Calculated properties

At the DFT-PBEsol level, a Hf_In center in zinc blende InAs (charge +1) shows a distance from Hf to As (the 4 nearest As) of 2.59 Å.